First-principles data

Cs<sub>4</sub>AuHCl<sub>2</sub> [No. 10], +1.5% uniaxial strain parallel to [010] / HSE06 / calculated band gap: 3.27 eV
TiSe [No. 194], +0.5% uniaxial strain parallel to [0001] / PBEsol / mean transverse strain: -0.177 %
Ta<sub>4</sub>Mn [No. 2] / r2SCAN / lattice constant a: 3.132 Å / lattice constant b: 5.372 Å / lattice constant c: 5.374 Å / density: 15.63 g/cm³ / mean distance to the nearest neighbour: 2.682 Å / mean distance from Mn to its 8 nearest neighbours: 2.683 Å
Cs2TiSe3 [Cmcm], on the lattice of Cs2ZrSe3 / PBEsol (remark: without LO-TO splitting) / top optical phonon: 350 cm⁻¹
Ge<sub>3</sub>Ga<sub>3</sub>Sb<sub>3</sub>SeS<sub>2</sub> [No. 157] / rVV10 / energy of formation: -0.25 eV per atom
MgCu<sub>2</sub>SiSSe<sub>3</sub> [No. 8] / r2SCAN / static permittivity: 9.0
Rb<sub>4</sub>Na<sub>2</sub>PAs [No. 187], with the lattice vectors of K<sub>4</sub>Na<sub>2</sub>PAs / HSE06 / calculated band gap: 0.99 eV
HfFePt2 [P4/mmm] / HSE06 / net moment: 0.65 μB per atom
CdZnPb<sub>2</sub>Bi<sub>4</sub> [No. 82] / PET-OMAD-S (machine-learned potential) / volume: 37.1 Å³ per atom
NbMo<sub>2</sub> [No. 227] / r2SCAN (remark: doubtful: two programs disagree under PBEsol) / electron-phonon coupling constant λ: 1.950
TiCu<sub>3</sub> [No. 221] / TPSS / energy of formation: 0.13 eV per atom
MnRuAuAl [No. 216] / AM05 / lowest optical phonon at the zone centre (negative if imaginary): 141.3 cm⁻¹
RuPt [Pm-3m] / WC / density of states within about 0.2 eV of the Fermi level: 1.412 states/eV per atom / mean Fermi velocity: 4.027 10⁵ m/s
CuHg2GaSe4 [I-4] / PBEsol / bulk modulus: 60 GPa
Ti<sub>2</sub>W<sub>3</sub> [No. 166], under biaxial strain of +3% in the (0001) plane, other dimensions fixed / HSE06 / density of states within about 0.2 eV of the Fermi level: 0.864 states/eV per atom / energy relative to the unstrained cell: 43.40 meV/atom / mean in-plane stress, positive in tension: 13.62 GPa
WCo<sub>3</sub>AlCu [No. 139] / PBEsol / density: 10.75 g/cm³ / mean distance to the nearest neighbour: 2.468 Å / lattice constant a: 3.795 Å / lattice constant c: 19.36 Å / mean distance from Al to its 8 nearest neighbours: 2.452 Å / mean distance from Cu to its 8 nearest neighbours: 2.452 Å
RbKS [No. 129] / r2SCAN / lowest optical phonon at the zone centre (negative if imaginary): 45.97 cm⁻¹
ZnIn<sub>2</sub>SnP<sub>4</sub> [No. 121] / SOGGA11 / calculated band gap: 0.54 eV
TlPF<sub>4</sub> [No. 5] / SevenNet-l3i5 (machine-learned potential) / shear modulus (Hill average): 4.47 GPa / Young's modulus (Hill average): 11.30 GPa / Poisson's ratio (Hill average): 0.263 / longitudinal speed of sound in a polycrystal: 1.839 km/s / transverse speed of sound in a polycrystal: 1.043 km/s / elastic Debye temperature: 125.2 K
Ga<sub>3</sub>AlAs<sub>2</sub>Bi<sub>2</sub> [No. 25], with the lattice vectors of Ga<sub>3</sub>AlAs<sub>2</sub>Sb<sub>2</sub> / HSE06 / calculated band gap: 0.24 eV
Bi6S2Se2Te5 [C2/m] / r2SCAN+D3(BJ) / energy of formation: -0.34 eV per atom
Sc<sub>6</sub>AlN<sub>7</sub> [No. 71] / HISS / volume: 10.8 Å³ per atom
Sr<sub>2</sub>Se<sub>3</sub> [No. 109], under 1 GPa / r2SCAN (remark: without LO-TO splitting) / top optical phonon: 261 cm⁻¹
Cu<sub>2</sub>GeSSe<sub>2</sub> [No. 36], (010) in-plane biaxial strain of +2.4% / r2SCAN / energy relative to the unstrained cell: 9.333 meV/atom / mean in-plane stress, positive in tension: 2.974 GPa